Computed values

LDA gives rutile-type TiO₂ with 1 substitutional Mg on the Ti sublattice and 1 vacancy on the O sublattice per 8-formula-unit cell (lowest-energy configuration found, (001) film under -2% biaxial strain, space group Cm) (remark: not checked against measurements) a strain energy with respect to the stress-free structure of 25.1 meV per formula unit and an avg. in-plane stress (tensile +, compressive −) of -6.8 GPa. LDA gives TiO₂ (rutile) ((101) epitaxial film at a biaxial misfit strain of -1%, P21/c phase) (remark: not checked against measurements) a strain energy with respect to the stress-free structure of 7.4 meV per formula unit and an avg. in-plane stress (tensile +, compressive −) of -4.1 GPa. r2SCAN+rVV10 predicts that rocksalt MgO with 1 Mg replaced by Be in a supercell of 16 formula units ((001) epitaxial film at a biaxial misfit strain of 0%, R3m phase) (remark: not checked against measurements) has a strain energy with respect to the stress-free structure of 0.0 meV per formula unit and an avg. in-plane stress (tensile +, compressive −) of 0.0 GPa. LDA predicts that SrTiO₃ perovskite ((111) epitaxial film at a biaxial misfit strain of -2%, P1̄ phase) (remark: not checked against measurements) has a strain energy with respect to the stress-free structure of 53.8 meV per formula unit and an avg. in-plane stress (tensile +, compressive −) of -7.9 GPa.